Simulation summary

With r²SCAN, we obtain for PbAl₂Si₂O₈ (C2/c, monoclinic) an energy separation between the two highest valence bands of 0.00 eV.